formula, space group, theory, result, experiment
GaInAsSb, #25, PBE, shear modulus (Hill average) 26.12 GPa; Young's modulus (Hill average) 65.89 GPa, -
2H-copper indium oxide, #194, MACE-MPA-0 (machine-learned potential), shear modulus (Hill average) 32.05 GPa; Young's modulus (Hill average) 87.57 GPa; elastic constant C11 146.4 GPa; elastic constant C12 64.35 GPa; elastic constant C13 83.58 GPa; elastic constant C33 278.1 GPa, -
cubic SrHfO3, Pm-3m, LDA, shear modulus (Hill average) 114.9 GPa; Young's modulus (Hill average) 286.9 GPa; elastic constant C11 408.3 GPa; elastic constant C12 80.72 GPa; elastic constant C44 90.35 GPa, "SrHfO3 (orthorhombic perovskite, Pnma): shear modulus = 87.9 GPa (ceramic, 298 K, 91% dense, ultrasonic pulse-echo), Young's modulus = 220 GPa (ceramic, 298 K, 91% dense, ultrasonic pulse-echo)"
Cd4S2SeTe, #6, PET-OMAD-S (machine-learned potential), shear modulus (Hill average) 14.72 GPa; Young's modulus (Hill average) 40.33 GPa; Poisson's ratio (Hill average) 0.370; longitudinal speed of sound in a polycrystal 3.642 km/s; transverse speed of sound in a polycrystal 1.654 km/s; elastic Debye temperature 183.2 K, -